DFT-HSE06 predicts that SnNi3 [I4/mmm] has a mean density of states in a window of roughly ±0.2 eV centred on EF of 0.359 states/eV per atom and a Fermi velocity averaged over the Fermi surface of 6.971 10⁵ m/s.